With r²SCAN+rVV10, we obtain for a surface Cu atom (bonded to 9 Cu, and to N of the adsorbate; 0.1 Å above the adsorbate-free surface's top heavy atom; one of 3 alike) beside intact adsorbed NO on bare Cu(111) slab (coverage 1.14 per nm²) a length of the shortest copper–copper bond of 2.49 Å, a Cu-Cu bond length (max) of 2.61 Å and a Cu–N bond length to the adsorbate of 1.97 Å.